First-principles data

crystal  functional  remark  thermodynamic energy threshold E_thr at 0 K [eV]
gas-phase dissociative electron attachment e⁻ + Nb(vinyl)Cl4 → NbCl4⁻ + C2H3  B2GP-PLYP-D3(BJ)//ωB97X-D3(BJ)  not checked against measurements  -0.33
BBr2(CO) + Br⁻ channel of DEA to gaseous BBr3(CO)  r²SCAN-D4//ωB97X-D3(BJ)  not checked against measurements  -0.73